Calculations on gaseous ScCl3(NH3) (name: amminetrichloroscandium) with ωB97M-V//ωB97X-D3(BJ) yield a Cl 3p component of the MO emptied upon vertical ionization of 100 % and a root-mean-square (RMS) radius of the orbital from which the electron is removed in vertical ionization of 2.5 Å.
Calculations on the reaction N-SiH2(NEt2)* + H → N-SiH2* + HNEt2 (ligand's removal by a hydrogen atom; following N-H* + SiH2(NEt2)2 → N-SiH2(NEt2)* + HNEt2; the grafted Si is bonded to one NH of the surface) on β-Si3N4(0001) with 6.0 NH2 and 6.0 NH per nm² (1.50 nm² cell) with rev-vdW-DF2//r²SCAN+rVV10 (remark: not checked against measurements; includes a rearrangement after desorption; the saddle covers only part of the step) yield an energetic span δE, max(E_j − E_i) with state j after state i, desorption included of 0.23 eV.
Calculations on the reaction Ga(CH3)2* → GaCH3* + CH3* (decomposition of an adsorbed fragment; the group's CH3 moves to a surface Ga atom that is bonded to its site, and its Ga atom bonds to a surface As atom that is two bonds from its site) at two bonded surface atoms (Ga-CH3 and As-Ga(CH3)2) on otherwise clean GaAs(110) (1.35 nm² cell) with RPBE//r²SCAN+rVV10 (remark: r2SCAN+rVV10 missed its lab check on barriers; a lower path may exist) yield an activation energy of 0.61 eV and an E_a,rev of 0.39 eV.
With LAK + Landauer transport, we obtain for the bcc Mo(110) / 4 atomic planes of fcc Ir(111) / bcc Mo(110) junction (lowest layer named first, shared in-plane supercell holding 14:15:14 surface cells, peak strain 1.5%, angle between close-packed rows across the lower interface 11°, across the upper 11°) (remark: the same calculation in r2SCAN missed its lab check on sharp joins of pure metals; an idealized interface) a specific resistance of 1.84 fΩ m², an average electron reflection coefficient of 67.4 % and a Landauer conductance per unit area of 0.3659 ×10¹⁵ S/m².
With r²SCAN ΔSCF on HSE06 geometries, we obtain for an Al atom (bonded to 4 O at 1.78 to 1.92 Å; 2.1 Å from the defect's centre; 0.1 Å into the amorphous Al2O3 from the interface) at an O vacancy (charge +2; 0.6 Å into the amorphous ZrO2 from the interface) in a stack of ZrO2 on Al2O3 (both amorphous) (remark: atoms' shifts narrowly missed their lab check; one small model of the interface; includes a wider rearrangement of the stack; the frozen core made Al's shifts 12% off in test molecules) a ΔE_B(Al 2p) relative to the same atom in the defect-free system of 0.84 eV.
Calculations on the gas-phase reaction BiPh3 + HF → BiPh2F + C6H6 with PBE0-D3(BJ) (remark: not checked against measurements; the barrier from the reactants' complex may be much higher) yield a one-step activation enthalpy at 298 K relative to the separated reactants of 63.2 kJ mol⁻¹ and an entropy of activation at 298 K and 1 bar (elementary step, from separated reactants) of -143 J/(mol K).
With DFT-r2SCAN, we obtain for W_In-H complex near the a-Al2O3/a-In3GaZn2O8 interface (in the amorphous In3GaZn2O8, 6.5 Å away from interface 1) (remark: one site in one model; this method missed its lab check) an O–H separation at charge state +4 of 0.995 Å, a harmonic wavenumber of the O-H stretching vibration for charge state +4 of 3117 cm^-1, an anharmonically corrected O-H stretching frequency, q = +4 of 2725 cm^-1, a harmonic O-D stretching-mode wavenumber in the +4 charge state of 2269 cm^-1 and an anharmonic fundamental O–²H stretch wavenumber, charge state +4 of 2067 cm^-1.
With optB88-vdW//r²SCAN+rVV10, we obtain for the reaction SiMe3(NMe2) → SiMe3* + NMe2* (SiMe3(NMe2) = (dimethylamino)trimethylsilane) on W(110), with half a layer of O in threefold hollows (2×1) (1.13 nm² cell) (remark: not checked against measurements) a final-state energy with products adsorbed, relative to reactants at infinite separation of -1.40 eV.
Calculations on SiH2F* on Si-terminated NiSi2(111) with rev-vdW-DF2 yield a net QTAIM charge on the adsorbate of 0.04 e, an adsorbate-induced work function change, one adsorbate per 1.15 nm² of 0.19 eV and a maximum harmonic vibrational wavenumber of the adsorbate of 2141 cm^-1.
With unimolecular rate theory on ωB97M-V//PBE0-D3(BJ), we obtain for gaseous Ir(MeCp)(cod) (10 Pa in 100 Pa of N2, cod: 1,5-cyclooctadiene) (remark: this method missed its lab check on main-group rates; faster routes may be missing) a log10(total rate constant/s⁻¹) for single-step unimolecular thermal decomposition at 100 °C of -33.7, a log10(total rate constant/s⁻¹) for single-step unimolecular thermal decomposition at 200 °C of -23.8, a log10(total rate constant/s⁻¹) for single-step unimolecular thermal decomposition at 300 °C of -17.2, a log10(total rate constant/s⁻¹) for single-step unimolecular thermal decomposition at 400 °C of -12.4 and an onset temperature of one-step unimolecular decomposition, criterion k_tot = 0.01 s⁻¹ of 760 °C.
Calculations on the reaction Ru(EtCp)2 → C14H17Ru* + H* (by C-H scission; Ru(EtCp)2 = bis(ethylcyclopentadienyl)ruthenium) at a full inhibitor layer of methoxytrimethylsilane (bound by SiMe3(OMe) → SiC4H11O* + ½ H2; 2.5 per nm²), less one molecule per cell, on pristine Ru(0001) (at a gas pressure of 10 Pa, in a 1.57 nm² simulation cell) with transition-state theory on optB88-vdW//r²SCAN+rVV10 (remark: not checked against measurements; a higher saddle may lie on the way; with estimated vibrations) yield an Arrhenius parameter E_a for the rate constant from the adsorbed state at 250 °C of 0.75 eV, a decadic logarithm of the rate coefficient in s⁻¹ for reaction out of the adsorbed state at 250 °C of 5.6, a common logarithm of the rate coefficient for the reverse process (per second) at 250 °C of 6.1 and a log10 of the reaction probability at 250 °C of -3.4.
With RPBE//r²SCAN+rVV10, we obtain for the reaction 1/2 H2(g) → H(surface) on Si(111) with a full top-site H termination (one H per top Si atom) after adsorbing 10.4 H per nm² (simulation cell with a 1.15 nm² cross-section parallel to the surface) (remark: r2SCAN+rVV10 missed its lab check on metals; a rebuilt layer, which a real surface needn't reach) a mean energy of reaction for building up this coverage from zero of 0.10 eV and a mean differential reaction energy over the coverage step from 6.9 per nm² to this coverage of -0.12 eV.
With harmonic transition-state theory on optB88-vdW//rev-vdW-DF2, we obtain for the reaction SiH2F* → SiHF* + H* on Si-terminated tetragonal WSi2(112) (remark: the same calculation in rev-vdW-DF2 missed its lab check on barriers) a log10 of the rate constant of the forward reaction in s⁻¹ at 200 °C of 6.3, a log10 of the rate constant of the forward reaction in s⁻¹ at 300 °C of 7.2 and a log10 of the rate constant of the forward reaction in s⁻¹ at 400 °C of 7.9.
With rev-vdW-DF2//r²SCAN+rVV10, we obtain for CF2/hexagonal La2O3(0001) (clean) (molecularly adsorbed at 0.83 per nm²) (remark: not checked against measurements; at best metastable, as a reacted form is lower in r2SCAN+rVV10) an energy of adsorption, negative when adsorption is favorable of -1.74 eV.
With r²SCAN (VASP), we obtain for Bi_Si at the (4,1) SF on (0001) in SiC (silicon carbide) (P63mc, #186) (4H polytype, Zhdanov stacking sequence running towards the silicon face, in the +1 charge state) (remark: not checked against measurements; uncertain by about 0.005 eV from the potential step across the fault) a segregation energy (on the site nearest the fault plane, negative if bound, from the bulk's hexagonal site, from the side of the polar fault on which the guest's energy is lower) of 0.145 eV and a segregation energy (on the lowest site near the fault, negative if bound, from the bulk's hexagonal site, from the side of the polar fault on which the guest's energy is lower) of 0.070 eV.
Calculations on an O atom (bonded to 2 Ga and 1 Zn; 2.25 Å from the defect) at an O vacancy (charge +2; the missing O was bonded to 2 Ga and 2 Zn; nearest metals Ga at 1.8 Å, Ga at 2.4 Å, Zn at 2.5 Å, Zn at 2.8 Å and Zn at 2.8 Å) in a-GaZnO (Ga:Zn = 1:1) with DFT-r2SCAN (remark: not checked against measurements; a learned potential made the glass; includes a lasting rearrangement of the glass; without the cell's charged background, about 0.2 eV higher per unit of positive charge; with the core hole its sign may differ) yield an initial-state O 1s core-level binding energy shift relative to the O average in the defect-free film of 0.36 eV and an initial-state ΔBE(O 1s) vs. the same atom without the defect of 0.35 eV.
With r²SCAN+rVV10, we obtain for N-doped tetragonal (P42/nmc) ZrO2 with N on 3.12% of anion sites and charge-compensating O vacancies on 1.56% of O sites (Zr32O61N2 supercell, zero stress) a crystallographic density of 6.075 g/cm^3 and an effective polar phonon frequency ω_eff of 223 cm^-1.
Calculations on a carbon dopant on an oxygen site neighboring an interstitial hydrogen atom in α-quartz silica (charge 0, spin 1/2, about C1 symmetry, nucleus: O with 2 Si at 1.61 Å, 3.3 Å from the atom with the most spin) with DFT-HSE06 yield an isotropic hyperfine parameter a for ¹⁷O of -4.56 MHz, an axial component of the ¹⁷O hyperfine tensor, (A∥ − A_iso)/2 of -1.11 MHz, a ¹⁷O NQCC of -5.45 MHz, a nuclear quadrupole coupling asymmetry η of 0.21, a spin-up minus spin-down electron count in the atom's Voronoi cell of 0.009 electrons and a net s-electron spin within the atom's projector augmented-wave sphere of 0.001 electrons.
Calculations on a vacancy of O next to a vacancy of O in alpha-Al2O3 (R-3c) (charge +1, spin 1/2, about Ci symmetry, nucleus: Al with 5 O at 1.84 to 1.95 Å, with the most spin, mean of 2 alike) with r²SCAN on HSE06 geometries (remark: the isotropic part lacks core polarization) yield an isotropic hyperfine parameter a for ²⁷Al of 149 MHz and a ²⁷Al anisotropic hyperfine constant b (A∥ = a + 2b) of 11.8 MHz.
Calculations on subsurface interstitial H under the Al-terminated γ-TiAl(110) surface (indices of the four-atom cell, 1.5 H atoms/nm², most stable site up to 2.15 Å deep) with rev-vdW-DF2 yield a greatest distance moved by a host atom of 0.08 Å and an energy cost of distorting the host lattice of 0.04 eV.
With r²SCAN+rVV10, we obtain for EtCOOH adsorbed on bare NiSi(010), in the setting Pnma, whose b is the shortest axis (coverage 0.89 per nm², intact) (remark: not checked against measurements; the thin slab distorts; the surface is metastable, as it has a lower form; at best metastable, as a reacted form is lower in r2SCAN+rVV10; a bond of the surface opens) an energy of adsorption, negative when adsorption is favorable of -2.00 eV.
With transition-state theory on optB88-vdW//r²SCAN+rVV10 (no better than guessing on published processes), we obtain for the initial uptake of MoOF4 with no inhibitor on bare Mo(110) versus amorphous HfO2 with 6.7 OH per nm² (precursor at 10 Pa) (remark: r2SCAN+rVV10 missed its lab check on sticking probabilities; first steps on ideal surfaces, not a film's selectivity; one patch of a glass that a learned potential made; this approach missed its lab check on selectivity; uptake on HfO2 may be too high; uptake on Mo(110) may be too high) a log10 of the Mo(110)/HfO2 uptake rate ratio at 250 °C of 0.0, a log10 of the Mo(110)/HfO2 uptake rate ratio at 400 °C of 0.0 and a log10 of the Mo(110)/HfO2 uptake rate ratio at 550 °C of 0.0.
Calculations on the fragmentation of gaseous Mg(SH)2 into Mg(SH) and SH⁻ upon electron capture with B2GP-PLYP-D3(BJ)//ωB97X-D3(BJ) (remark: not checked against measurements) yield a thermodynamic threshold energy at 0 K of 1.30 eV.
With DFT-r2SCAN, we obtain for BaTiO3 (barium titanate) (P4mm, #99) (tetragonal perovskite structure, in tension along [001], other stresses relaxed) (remark: in r2SCAN the structure is unstable, or nearly so, even before it's strained; the structure may change to another form before the highest stress) a stored elastic energy at 27.5% elongation of 74.3 meV per atom, a stored elastic energy at 30% elongation of 85.5 meV per atom, a stored elastic energy at 32.5% elongation of 98.4 meV per atom, a stored elastic energy at 35% elongation of 113.4 meV per atom, a stored elastic energy at 37.5% elongation of 130.7 meV per atom and a stored elastic energy at 40% elongation of 150.4 meV per atom.